- LaSn2Bi2 in Cmcm: r²SCAN+rVV10 interband ε2 at 0.5 eV 126, interband ε2 at 0.75 eV 73, interband ε2 at 1 eV 56, interband ε2 at 1.25 eV 45, interband ε2 at 1.5 eV 38, interband ε2 at 2 eV 25
- Sr₅YZn₆ in Cmmm, orthorhombic: r²SCAN unscreened plasma energy of the conduction electrons 3.59 eV, minimum Drude plasma frequency over polarization directions 2.98 eV, lowest plasmon energy 10.11 eV, plasmonic FOM (−Re ε/Im ε) at 633 nm 0.27, solar absorptivity of the opaque material 35 %, daylight transmittance of a 10 nm film 33 %
- Y₃FeO₆ in Cmc2₁, orthorhombic: r²SCAN+U elastic tensor component C11 262 GPa, elastic tensor component C12 80.3 GPa, elastic tensor component C13 90.1 GPa, elastic tensor component C22 246 GPa, elastic tensor component C23 88.7 GPa, elastic tensor component C33 316 GPa
- Sc₄InSbN₂ in P6̄m2, hexagonal: r²SCAN electron occupation of the 5s subshell per antimony atom 1.6, occupied Sb 5s band centre relative to EF -10.20 eV, electron occupation of the 5p subshell per antimony atom 3.6, occupied Sb 5p band centre relative to EF -3.80 eV, electron occupation of the 2p subshell per nitrogen atom 4.2, occupied N 2p band centre relative to EF -4.29 eV